DFT results

compound; case; method; remark; result
third intermediate in the aqueous cleavage of the Ti-O bond of TiF3-OSi(OH)3 (a cluster model of a silicate of Ti) by H2O2 (keeping its O-O bond); "3 further explicit waters, etchant at 1 mol/L, a path on which the metal first binds the new group; at this point: with the bond whole and a new group other than water on the metal"; ωB97M-V/SMD//B3LYP-D4; -; "Ti-O Wiberg bond order (bond to the leaving group) 0.26; intrinsic atomic orbital charge on the central Ti 1.56 e; intrinsic atomic orbital charge on the leaving O -0.87 e"
amorphous Ga-Zn mixed oxide with a molar Ga-to-Zn ratio of 2:1; "Ga atom (bonded to 4 O; 3.93 Å from the defect) at an O vacancy with one H 4.1 Å away (charge -1; as H on metal; the missing O was bonded to 2 Ga and 1 Zn; the metals nearest to the vacant site are Zn at 1.3 Å, Ga at 1.4 Å, Ga at 2.5 Å, Ga at 3.3 Å and Ga at 3.7 Å)"; LAK on r²SCAN geometries; "such values missed their lab check; a learned potential made the glass; metals trap two of the electrons; includes a lasting rearrangement of the glass"; quadrupole coupling C_Q of ⁷¹Ga -10.5 MHz
cubic diamond (C); substitutional zinc (Zn_C), charge 0, spin 1, about C2v symmetry, nucleus: C with 4 C at 1.49 to 1.56 Å, 1.49 Å from the atom with the most spin, mean of 4 alike; r²SCAN on HSE06 geometries; in a test radical the isotropic part was over 25% off the all-electron value; "isotropic ¹³C hyperfine coupling a -7.11 MHz; axial ¹³C hyperfine coupling b (A∥ = a + 2b) 1.17 MHz"
OH-bearing amorphous InGaZnO₄ in reconstructed form, with OH exchanged for Cl at 3.4 per nm²; recoil ejection of Zn from the surface, kick along the outward normal to the Zn atom, which has 3 Zn-O and 1 Zn-Cl bonds to the surface and lies 1.79 Å below the highest atom, 1.16 nm² cell at 0 K, one trajectory after a recoil of 14.59 eV, the departing fragment being the kicked atoms with any ligands that hung on them, less any that have broken away; r²SCAN molecular dynamics; a learned potential made the glass; "kinetic energy of the departing fragment along the normal (at 8.22 fs) 13.78 eV; kinetic energy of the departing fragment along the normal (at 16.91 fs) 12.13 eV; kinetic energy of the departing fragment along the normal (at 24.41 fs) 10.93 eV; kinetic energy of the departing fragment along the normal (at 33.41 fs) 9.69 eV; kinetic energy of the departing fragment along the normal (at 43.91 fs) 8.06 eV; kinetic energy of the departing fragment along the normal (at 54.41 fs) 6.40 eV"
amorphous In-Zn oxide (In:Zn = 5:1); O atom (bonded to 2 In and 2 Zn at 1.94 to 2.24 Å), defect-free, quenched sample 7; r²SCAN; "such values missed their lab check; a learned potential made the glass"; "quadrupole coupling C_Q of ¹⁷O -1.80 MHz; field-gradient asymmetry η 0.75"
baddeleyite-type HfO₂; defect pair of copper at an interstitial site and zirconium replacing hafnium (Cuᵢ–Zr_Hf), ground-state configuration in each charge state; DD-r²SCAN; "the supercell may bias an open shell's anisotropy; not checked against measurements"; "slope of the formation energy with tensile biaxial strain in the (001) plane (charge +2, Fermi level at the valence band top) -124 meV/%; slope of the formation energy with tensile strain under uniaxial stress along [100] (charge +2, Fermi level at the valence band top) -29 meV/%"
Ru(101̄0) surface carrying 4.4 adsorbed iodine atoms per nm², with no termination before adsorption; removal of one surface atom as RuI4(g), surface unit cell of 0.92 nm²; r²SCAN+rVV10; "not checked against measurements; an upper bound; r2SCAN+rVV10's magnetism here may be an artefact"; removal energy (at the easiest site found, with any ligands taken from the surface) 12.45 eV
amorphous indium gallium zinc oxide with an atomic ratio of In:Ga:Zn = 1:2:1; In atom (bonded to 6 O at 2.04 to 2.37 Å), melt-quench model no. 8, without defects; HSE06 on r²SCAN geometries; "such values missed their lab check, which had only other elements; a learned potential made the glass"; quadrupole coupling C_Q of ¹¹⁵In -371 MHz
initially bare Mo(100), after adsorbing 7.6 Br per nm²; 0.79 nm² cell; r²SCAN+rVV10; "from a provisional projection; r2SCAN+rVV10's magnetism here may be an artefact"; "mean ICOHP of the intact back bonds to Mo before the modification (surface Mo bonded to 2 Br of the added atoms) -2.18 eV; mean ICOHP of the intact back bonds to Mo after the modification (surface Mo bonded to 2 Br of the added atoms) -1.93 eV"
(OH + H)/Si(100)-(2×1) (one pair per dimer, all OH on one side of the row); "C atom (in C2H2; bonded to H and C, and to Si of the surface; one of 2 alike) of reacted C2H2 (inserted into a surface Si-Si bond), adsorbed at an areal density of 0.85/nm²"; HSE06 ΔSCF on r²SCAN+rVV10 geometries; "the surface is metastable, as it has a lower form; other products may be lower; less sure, as electrons probably drifted into a level that the hole pulls down"; core-level C 1s binding energy (from the vacuum level of the adsorbate-free surface, calibrated to one measured line) 288.30 eV
hydrogen-covered AlN(0001̄); reaction CH3(g) + H* → CH4(g) (abstraction by a radical) at a surface N atom, H on three of every four top atoms, 1.00 nm² cell; r²SCAN+rVV10; -; "change in the cell's outward dipole (at the transition state, from the surface before the step) -0.01 e Å; change in the cell's outward dipole (after the step, with any gaseous product gone, from the surface before the step) -0.10 e Å"
α-cristobalite SiO2(101) with 4.9 single silanols per nm²; "band of the bend of OH bonded to Si (mixed with the Si-O stretch of OH bonded to Si; the higher in wavenumber of 2 such; 2 modes per cell) at the reacting site after the step Zn-O-H* + HfCl4 → Zn-O-HfCl3* + HCl (earlier: ZnMe2 binds at O-H and loses Me as CH4, then H2O replaces the grafted group's Me with OH, releasing CH4), 1.6 nm² cell"; rev-vdW-DF2; "such values missed their lab check in r2SCAN+rVV10; the product may have lower forms"; harmonic wavenumber (intensity-weighted mean) 953 cm-1